Simulation summary

- CdHg₃S₂TeSe (space group Imm2), ordered Imm2 structure with 50% unlike-atom pairs: DFT (PBEsol) enthalpy of formation -0.24 eV/atom
- CoAg₂Cu₃Sn₆ (space group P3m1): DFT (PBEsol) enthalpy of formation -0.04 eV/atom
- PbCu₃S₂Se₂ (space group Fmm2): DFT (PBEsol) enthalpy of formation -0.23 eV/atom
- RePd₁₂ (space group Im-3): PET-OMat-S (machine-learned potential) enthalpy of formation 0.05 eV/atom
- IrAsS (space group Pmn2₁): WC (remark: doubtful: it includes the strain energy of another functional's geometry) enthalpy of formation -0.60 eV/atom
- Zr₂FeCo₂ (space group Immm): DFT (PBEsol) enthalpy of formation -0.29 eV/atom
- Sn3Pb (space group I-42d): r2SCAN meta-GGA enthalpy of formation 0.12 eV/atom
- CoFe (space group C2/m): DFT (PBEsol) enthalpy of formation 0.08 eV/atom
- NaPbCoH₆ (space group F-43m): r2SCAN meta-GGA enthalpy of formation -0.05 eV/atom
- Ta₄Fe₂NiPdSn₄ (space group I-4): MACE-MPA-0 (machine-learned potential) enthalpy of formation -0.10 eV/atom
- Ti₂Ni₃ (space group Cmcm): MACE-MPA-0 (machine-learned potential) enthalpy of formation -0.40 eV/atom
- Ba2In2O5 (space group P21/c): SevenNet-l3i5 (machine-learned potential) enthalpy of formation -1.92 eV/atom
- Mo₂V₂S₃Te₅ (space group P3m1): r2SCAN+rVV10 enthalpy of formation -0.58 eV/atom
- Hf₂Ir₂Co₂InPb (space group P-4m2): DFT (PBEsol) enthalpy of formation -0.30 eV/atom
- SrCaNb₂O₆ (space group Pmn2₁): DFT (PBEsol) enthalpy of formation -2.95 eV/atom
- Nb₂Co₄Si₃ (space group P-3m1): DFT (PBEsol) enthalpy of formation -0.34 eV/atom
- Ag₈Al (space group I4/mmm): r2SCAN meta-GGA enthalpy of formation -0.01 eV/atom
- Ba₂IrZnO₆ (space group Fm-3m): MACE-MPA-0 (machine-learned potential) enthalpy of formation -1.88 eV/atom
- Ni₃As₂O₈ (space group P-1): r2SCAN meta-GGA (remark: doubtful: the run may have ended in a false, metastable or unconverged electronic or spin state) enthalpy of formation -1.22 eV/atom; vs lab value: Ni3As2O8 (phase not stated): formation enthalpy = -1849.3 kJ/mol (298.15 K)
- MnNiP (space group P4/nmm): RPA@PBEsol (remark: doubtful: it includes the strain energy of another functional's geometry) enthalpy of formation -0.49 eV/atom
- Nb₂Ni (space group Cmmm), atomic ordering with Amm2 symmetry: HSE06 hybrid DFT (remark: doubtful: it includes the strain energy of another functional's geometry) enthalpy of formation 0.05 eV/atom
- CoAu₇Si₂ (space group I4/mmm): LAK (remark: doubtful: it includes the strain energy of another functional's geometry) enthalpy of formation 0.15 eV/atom
- Pt₂HgSn₄ (space group R-3m): r2SCAN meta-GGA enthalpy of formation -0.34 eV/atom
- FeB2 (space group Pmmn): r2SCAN meta-GGA enthalpy of formation -0.10 eV/atom